compound & space group & system & theory & remark & result \\
\hline
Sr3Nb2O7 & I4/mmm, tetragonal & vanadium replacing niobium, 1/4 substitution & r2SCAN & - & a-axis lattice constant 4.007 Å; c-axis length 20.56 Å; average distance from the dopant site to its 6 nearest neighbors 2.035 Å; lattice volume change on a per-atom basis -1.637 % \\
MgRu2Ge2 & P4/mbm, tetragonal & Au(Ru), 1/12 substitution & SevenNet-0 (machine-learned potential) & - & ΔE_sub 0.52 eV \\
ordered In0.875Al0.125P0.75As0.25 & R3m, rhombohedral & V(In) (q = 0) (site 6 of 7), 48-atom host supercell, chemical potentials taken from the elemental phases & r2SCAN & - & E_f 3.54 eV \\
Ta3NbMo2 & P4/mmm & (110) surface, 6.8 Å film & r2SCAN & doubtful & DOS within ~0.2 eV of EF 0.989 states/eV per atom \\
Zr4CoPt & I422, tetragonal & (100) face, 9.7-Å-thick slab & LDA & - & DOS within ~0.2 eV of EF 1.207 states/eV per atom \\
Eu2CoS2Te2O14 & P-1 & N substituting for O (site 7 of 7), 1 in 28 & PBEsol & - & a-axis lattice constant 5.383 Å; lattice parameter b 7.615 Å; c-axis length 7.969 Å; d_avg (doped site to nearest atom) 1.536 Å; lattice volume change on a per-atom basis -2.985 % \\
TiIr2Ga & P4/mmm & V substituting for Ti, 1 in 8 & r2SCAN & - & DOS within ~0.4 eV of EF 0.441 states/eV per atom; spin polarization near the Fermi level 14.08 %; total spin magnetic moment of the cell 2.104 μB; highest spin moment of any atom 1.893 μB \\
Co2Ag2Cu3 & C2/m & - & PBEsol & - & magnetic moment 0.46 μB per atom \\
CoCu3 & C2/m & (010) surface, 4.9 Å film & r2SCAN & - & work function φ 4.42 eV \\
Pd6SnTe2 & P31m, trigonal & Se(Te), 1/12 substitution & MACE-MPA-0 (machine-learned potential) & - & ΔE_sub 0.21 eV \\
Fe5Ge & P-3m1, trigonal & (11-20) face, 8.0-Å-thick slab & vdW-DF-cx & doubtful: it includes the strain energy of another functional's geometry & surface formation energy 2.70 J/m2 \\
BaBS3 & P1, triclinic & La(Ba) (10-fold site), 1/6 substitution & r2SCAN & - & a-axis lattice constant 4.365 Å; lattice parameter b 6.697 Å; c-axis length 9.275 Å; average distance from the dopant site to its 10 nearest neighbors 3.090 Å; lattice volume change on a per-atom basis -3.822 % \\
YInI6 & C2, monoclinic & - & rVV10 & - & lowest q = 0 optical phonon frequency ν_opt (minus sign if imaginary) 35.64 cm^-1 \\
SrRh2SiGe & I4mm & - & r2SCAN & - & DOS within ~0.4 eV of EF 0.321 states/eV per atom \\
SrAl2Te4 & I422 & neutral Al vacancy, 28-atom cell & PBEsol & doubtful & total spin magnetic moment of the cell 0.469 μB; highest spin moment of any atom 0.077 μB \\
Y5Ru4Ni & P4/mmm & (101) surface, 13.2 Å film & r2SCAN+rVV10 & - & work function φ 3.30 eV \\